Computed values

Q: What does DFT (LDA) give for NSiTi3 (Cmcm, no. 63)?
A: The V/N is 12.5 Å³ per atom.

Q: What does r²SCAN+rVV10 give for CaO4Te (Pbcn, no. 60)?
A: The magnetic moment is 0.00 μ_B/atom.